First-principles data

aminated (001) facet of monoclinic HfO2 with bridge sites occupied by NH2 at 3.8 groups/nm² and OH at 3.8 groups/nm², HfCl4 adsorbed on a full inhibitor layer of butanethiol (bound by BuSH + NH2* → C4H9S* + NH3; 3.8 per nm²), less one molecule per cell,, 1.06 nm² cell by transition-state theory on r2SCAN+rVV10 (remark: not checked against measurements; the slab has a lower form; with estimated vibrations) → Arrhenius activation energy of molecular desorption (250 °C) 2.11 eV, log10 of the prefactor of molecular desorption in s⁻¹ (250 °C) 17.9, log10 of the rate constant of molecular desorption in s⁻¹ (150 °C) -7.3, log10 of the rate constant of molecular desorption in s⁻¹ (250 °C) -2.5, log10 of the rate constant of molecular desorption in s⁻¹ (350 °C) 0.8